According to r2SCAN+rVV10, CsLiNd2S4 in Cmcm has a nearest neighbours (Li–S) of 2.40 Å, a nearest neighbours (Nd–S) of 2.81 Å and a nearest neighbours (Cs–S) of 3.44 Å.

According to r2SCAN+rVV10, K3AgCu2Br8 in P-3m1 has a nearest neighbours (Cu–Br) of 2.29 Å, a nearest neighbours (Ag–Br) of 2.72 Å and a nearest neighbours (K–Br) of 3.12 Å.

At the r2SCAN level, Hf3CoBi in P21/m shows a nearest neighbours (Co–Co) of 2.37 Å, a nearest neighbours (Hf–Co) of 2.43 Å and a nearest neighbours (Hf–Bi) of 2.98 Å.

According to r2SCAN+U, Bi2 Cu1 O6 Ru1 in P21/c has a nearest neighbours (Ru–O) of 1.97 Å, a nearest neighbours (Cu–O) of 2.02 Å and a nearest neighbours (Bi–O) of 2.24 Å.

According to r2SCAN+rVV10, At1 O2 U1 in Cmcm has a nearest neighbours (U–O) of 2.06 Å and a nearest neighbours (U–At) of 3.26 Å.

According to r2SCAN+rVV10, C11H9Cl2N3O4 in P-1 has a nearest neighbours (C–Cl) of 1.72 Å.

According to r2SCAN, κ-sodium disilicate has a nearest neighbours (Si–O) of 1.58 Å and a nearest neighbours (Na–O) of 2.29 Å.

According to r2SCAN+U, Mn2 O9 Sr3 Ti1 in P-3m1 has a nearest neighbours (Mn–O) of 1.89 Å, a nearest neighbours (Ti–O) of 1.95 Å and a nearest neighbours (Sr–O) of 2.68 Å.

At the r2SCAN+rVV10 level, Cs2 Pa1 S6 Sc2 in C2/m shows a nearest neighbours (Sc–S) of 2.61 Å, a nearest neighbours (Pa–S) of 2.72 Å and a nearest neighbours (Cs–S) of 3.43 Å.

According to r2SCAN+rVV10, Tl2CmP2S7 in C2/m has a nearest neighbours (P–S) of 2.00 Å, a nearest neighbours (Cm–S) of 2.82 Å and a nearest neighbours (Tl–S) of 3.13 Å.

At the r2SCAN level, Eu1 O4 U1 in R-3m shows a nearest neighbours (U–O) of 2.07 Å and a nearest neighbours (Eu–O) of 2.44 Å.

At the r2SCAN level, Co1 In1 La6 in C2/m shows a nearest neighbours (La–Co) of 2.51 Å and a nearest neighbours (La–In) of 3.49 Å.

According to r2SCAN, AgCu2InS4 in I-42m has a nearest neighbours (Cu–S) of 2.27 Å, a nearest neighbours (Ag–S) of 2.48 Å and a nearest neighbours (In–S) of 2.48 Å.

At the r2SCAN level, Cu4 Pd5 W1 in P4/mmm shows a nearest neighbours (Pd–Cu) of 2.59 Å and a nearest neighbours (W–Pd) of 2.74 Å.

According to r2SCAN, BaLa4Al5 in P4/mmm has a nearest neighbours (La–Al) of 3.25 Å and a nearest neighbours (Ba–Al) of 3.60 Å.

According to r2SCAN, Hf1 Sn1 Ta2 in P21/m has a nearest neighbours (Ta–Ta) of 2.85 Å, a nearest neighbours (Ta–Sn) of 2.86 Å and a nearest neighbours (Hf–Sn) of 2.91 Å.

At the r2SCAN level, Mg4PtSi2 in R-3m shows a nearest neighbours (Pt–Si) of 2.37 Å, a nearest neighbours (Mg–Si) of 2.71 Å and a nearest neighbours (Mg–Pt) of 2.77 Å.

At the r2SCAN level, As2 Bi1 P1 Zr4 in P-6m2 shows a nearest neighbours (Zr–As) of 2.66 Å, a nearest neighbours (Zr–P) of 2.76 Å and a nearest neighbours (Zr–Bi) of 3.02 Å.

According to r2SCAN, Al7 Ba2 Ge1 in P-4m2 has a nearest neighbours (Al–Al) of 2.69 Å, a nearest neighbours (Al–Ge) of 2.69 Å and a nearest neighbours (Ba–Al) of 3.54 Å.

According to r2SCAN, Cd4 Li8 Sr1 in I4/mmm has a nearest neighbours (Cd–Cd) of 2.84 Å, a nearest neighbours (Li–Cd) of 2.88 Å, a nearest neighbours (Li–Li) of 2.97 Å and a nearest neighbours (Li–Sr) of 3.51 Å.

At the r2SCAN level, Mg2 Sn2 Y1 in P4/mmm shows a nearest neighbours (Sn–Sn) of 2.76 Å, a nearest neighbours (Mg–Sn) of 2.90 Å and a nearest neighbours (Y–Sn) of 3.40 Å.

According to r2SCAN+rVV10, Cs3 La1 P2 S8 in P21 has a nearest neighbours (P–S) of 2.01 Å, a nearest neighbours (La–S) of 2.93 Å and a nearest neighbours (Cs–S) of 3.44 Å.

According to r2SCAN, Pd4 Si1 Sr4 in P42/n has a nearest neighbours (Pd–Si) of 2.33 Å and a nearest neighbours (Sr–Pd) of 3.11 Å.

At the r2SCAN level, B1 Ir1 La1 Rh2 in P4/mmm shows a nearest neighbours (Ir–B) of 2.11 Å, a nearest neighbours (Rh–B) of 2.15 Å and a nearest neighbours (La–Rh) of 3.01 Å.